DFT results

At the DFT (LDA) level, a neutral Al vacancy in TiCoAl2 (P4/mmm) (32-atom cell) shows a near-Fermi-level density of states (DOS, window half-width ≈ 0.4 eV) of 0.851 states/eV per atom. According to HISS, NaCaNi₄In₄ (P1̄) has a theoretical band-gap energy of 0.00 eV. At the hybrid DFT (HSE06) level, neutral Xeᵢ in Sr₂CaIr (Pnma) (calculated in a cell of 32 atoms) shows a near-Fermi-level density of states (DOS, window half-width ≈ 0.4 eV) of 0.431 states/eV per atom. According to DFT (r2SCAN), the (110) facet of Mn₂Au₃Al (P4mm) (film 4.8 angstroms in thickness) has a vacuum work function of 4.59 eV. At the SG4 level, Se_S (site 1 of 2) in KIrS₂ (R3m) (1 of 14 replaced) shows a substitution energy of 0.33 eV. At the DFT (PBEsol) level, Pt_Ru in L21 NbRu₂Al (1 of 16 replaced) shows a near-Fermi-level density of states (DOS, window half-width ≈ 0.4 eV) of 0.380 states/eV per atom. According to PET-OMat-S (machine-learned potential), Mg₅PdCu₄ (P4/mmm) has an E_f of -0.22 eV per atom. At the DFT (PBEsol) level, a film with its surfaces parallel to the (001) planes of CaPtH₄ (roughly 10 angstroms thick, using the ordered phase's crystallographic axes) shows a unit-cell edge length a of 3.851 Å, a unit-cell edge length b of 4.752 Å and a geometric thickness (center to center of the outermost atoms) of 9.230 Å. According to hybrid DFT (HSE06), the (111) facet of La₆NiSn₂ (Fm3̄m) (film 17.6 angstroms in thickness) (remark: doubtful: it includes the strain energy of another functional's geometry) has a surface energy of 0.64 J m-2. According to r2SCAN+D3(BJ), P_O (2-fold site) in PdHgRh₂O₆ (Cmmm) (1 of 18 replaced) has a near-Fermi-level density of states (DOS, window half-width ≈ 0.4 eV) of 0.614 states/eV per atom. At the DFT (r2SCAN) level, Cu_Ag in TaCo₄Ag (F4̄3m) (1 of 4 replaced) shows a near-Fermi-level density of states (DOS, window half-width ≈ 0.4 eV) of 0.953 states/eV per atom, a spin polarization near the Fermi level of -53.41 % and a largest local magnetic moment (spin contribution) of 1.624 μ_B. According to hybrid DFT (HSE06), Te_As (site 2 of 2) in In₂Al₃As₄Sb (I4̄m2) (1 of 12 replaced) (remark: doubtful: it includes the strain energy of another functional's geometry) has a substitution energy of 1.23 eV. At the DFT (PBEsol) level, Li substituting for Mo in γ-MoC (P-6m2) (1 in 18) shows a near-Fermi-level density of states (DOS, window half-width ≈ 0.4 eV) of 0.306 states/eV per atom. At the DFT (r2SCAN) level, BeZn₃Te₃S (R3m) shows an effective mass of electrons of 0.26 m0. At the rMS-RPBEl level, neutral Vac_Pt (site 2 of 2) in MoPt₃ (I4/mmm) (36-atom simulation cell, Pt-rich chemical potentials) (remark: doubtful: it includes the strain energy of another functional's geometry) shows an E_form of 2.25 eV. At the DFT (r2SCAN) level, the (110) surface of Nb2CrRu (P4/mmm) (4.4 Å film) shows a theoretical band-gap energy of 0.00 eV.